First-principles data

crystal, symmetry, case, method, remark, workfunction [eV]
MgCoAs, Pnma, "(110) surface, 6.7 Å film", r2SCAN+rVV10, doubtful, 4.0
orthorhombic CrCoB, #69, "(1 1 0)-oriented surface, 7.1 Å film", DFT (PBEsol), doubtful, 4.4
tetragonal Fe2PdNi, #139, "(1 0 0)-oriented surface, 9.0 Å film", DFT (r2SCAN), -, 4.5
orthorhombic Fe6AlSi5, #71, "(0 0 1)-oriented surface, 5.8 Å film", DFT (r2SCAN), doubtful, 4.8
tetragonal CsCo2S2, #139, "(1 0 0)-oriented surface, 3.7 Å film", DFT (r2SCAN), doubtful, 3.8
orthorhombic MoPt2, #71, "(1 0 0)-oriented surface, 5.5 Å film", DFT (PBEsol), -, 5.1
hexagonal YbAgBi, #186, "(10-10)-oriented surface, 8.3 Å film", DFT (r2SCAN), -, 4.0
hexagonal HfMoAs, #189, "(10-10)-oriented surface, 18.3 Å film", DFT (PBEsol), -, 4.1
rhombohedral Ag2Cu3, #166, "(0001)-oriented surface, 10.7 Å film", hybrid DFT (HSE06), -, 4.4
SbSe2, -, "Bi substituting for Sb in a sheet, 1 in 12", DFT (LDA), -, 5.6
cubic SrTl, #221, "(1 1 0)-oriented surface, 14.2 Å film", hybrid DFT (HSE06), -, 3.2
tetragonal SrPd2InSn, #129, "(1 0 0)-oriented surface, 9.3 Å film", TASK, -, 3.4
Co6BSn2, Fm-3m, "(111) surface, 8.6 Å film", DFT (PBEsol), -, 4.9
tetragonal HfRuPdGa, #119, "(1 0 0)-oriented surface, 4.2 Å film", optB88-vdW, -, 4.2
Ta3W2Mo2, P-1, "(001) surface, 11.9 Å film", DFT (r2SCAN), -, 4.4
Al12Si, Im-3, "(001) surface, 11.4 Å film", HISS, -, 4.1
tetragonal EuFe2Si2, #139, "(1 0 1)-oriented surface, 7.3 Å film", DFT (r2SCAN), -, 4.5
Ti4CN3, P2/c, "(110) surface, 7.6 Å film", optB88-vdW, -, 3.1
inverse Heusler Fe2CoGe, -, "(1 1 0)-oriented surface, 4.0 Å film", DFT (PBEsol), -, 4.7
cubic Ti2MoAu, #225, "(1 1 0)-oriented surface, 11.1 Å film", optB88-vdW, -, 4.7
Ni3Al, Pmmn, "(001) surface, 8.6 Å film", DFT (LDA), -, 4.9
tetragonal YRhPO, #129, "(1 0 0)-oriented surface, 5.9 Å film", DFT (LDA), doubtful, 4.1
tetragonal BaMg2Ge2, #139, "(1 0 0)-oriented surface, 4.6 Å film", DFT (r2SCAN), -, 2.6
GdCu2In, -, "(110) thin film, about 9 Å thick", PBEsol+SOC, -, 3.5